CrNb2CN2 (Immm), +3% biaxial strain in the (010) plane; r2SCAN meta-GGA; maximum first-shell bond length around niobium 2.402 angstrom; out-of-plane strain normal to (010) -1.404 %
Mg3BeS4 (R-3m); r2SCAN meta-GGA; lowest zone-center optical phonon frequency (negative if imaginary) -227.0 1/cm; average electronic part of the relative permittivity 5.484; mean long-wavelength refractive index 2.342; optical birefringence (extraordinary minus ordinary) -0.024